Simulation summary

tetragonal Be₂GeS₄ (No. 121) | HSE06 | calculated minimum vertical gap between the valence and conduction bands 3.84 eV | calculated SOC-corrected band gap 3.10 eV
cinnabar HgTe (P3121) | HSE06 | calculated minimum vertical gap between the valence and conduction bands 1.21 eV [expt.: HgTe (F-43m): band gap 0.0 eV (300 K)]
tetragonal Al₄SiS₈ (No. 119) | r2SCAN | calculated minimum vertical gap between the valence and conduction bands 2.88 eV
hexagonal Bi₄ZnSi₃O₁₃ (No. 173) | HSE06 | calculated minimum vertical gap between the valence and conduction bands 4.90 eV
3R-LaCuO₂ | HSEsol | calculated minimum vertical gap between the valence and conduction bands 3.91 eV | density 5.52 g/cm3 | energy above the convex hull of competing phases -7 meV per atom
monoclinic KCaCrO₄F (No. 14) | HSE06 | calculated minimum vertical gap between the valence and conduction bands 4.61 eV
tetragonal Nb₂Co₂InBi (No. 122) | HSE06 | calculated minimum vertical gap between the valence and conduction bands 1.07 eV
cubic AlSb (No. 223) | HSE06 | calculated minimum vertical gap between the valence and conduction bands 1.40 eV [expt.: AlSb (phase not stated): smallest direct gap 2.3 eV (298 K, at zone centre)]